r2SCAN on r2SCAN+rVV10 geometries run on a free-standing (0001) film of 6 cation layers cut from wurtzite (P63mc) ZnO, 2×2 cell, with 3 × (F⁻ added on the positive face and H⁺ added on the negative face) per 36 Å² cell (remark: not checked against measurements; unsure, as the film's gap is nearly or fully closed in r2SCAN+rVV10; sensitive to the arrangement of H) finished: E_vac at the face with positive polarisation charge referenced to E_vac at the face with negative polarisation charge = 5.94 eV
r2SCAN+rVV10 run on freestanding (101)-oriented ZrO2 thin film 6 cation layers thick, cut from the ferroelectric orthorhombic Pca2_1 phase, polarization along c, per 37 Å² cell: 3 H2O on each side, 1 H⁺ removed from the positive side and added to the negative side (remark: not checked against measurements; sensitive to the arrangement of H) finished: E_vac at the face with positive polarisation charge referenced to E_vac at the face with negative polarisation charge = -0.33 eV
LDA on r2SCAN+rVV10 geometries run on (0001)-cut slab of B4 (wurtzite, P63mc) AlN with 2 cationic layers and vacuum on both sides, 2×2 cell, adsorbates: OH⁻ (positive face) and H⁺ (negative face), coverage 3 per 33 Å² on each face (remark: not checked against measurements; it may have no barrier to the lower form; sensitive to the arrangement of H; only metastable) finished: E_vac at the face with positive polarisation charge referenced to E_vac at the face with negative polarisation charge = 2.11 eV
r2SCAN on r2SCAN+rVV10 geometries run on freestanding (001)-oriented Hf0.5Zr0.5O2 thin film 6 cation layers thick, cut from the ferroelectric orthorhombic Pca2_1 phase, polar axis c, Hf and Zr in alternate planes, with 2 × (O added as a peroxide) on each face per 26 Å² cell, faces named by its polarization as cut (remark: not checked against measurements; the film left that phase as it relaxed, and what it became depends on the search) finished: E_vac at the face with positive polarisation charge referenced to E_vac at the face with negative polarisation charge = 0.02 eV
r2SCAN+rVV10 run on freestanding (101)-oriented HfO2 thin film 5 cation layers thick, cut from the ferroelectric orthorhombic Pca2_1 phase, polar axis: c, adsorbates: none (remark: not checked against measurements; it may have no barrier to the lower form; only metastable) finished: E_vac at the face with positive polarisation charge referenced to E_vac at the face with negative polarisation charge = -1.63 eV